First-principles data

Q: What does HSE03 give for the (010) face of beta-sodium metagallate (10.8 Å slab)?
A: The computed energy band gap is 3.76 eV.